Simulation summary

We ran RPBE on interstitial B at the Σ11 (113)[1-10] symmetric tilt grain boundary in fluorite CoSi2 (1.07 solute atoms per nm²) (remark: not checked against measurements) and found that its E_seg at the most stable site vs. the same site type in bulk CoSi2 (negative if bound) is -1.48 eV.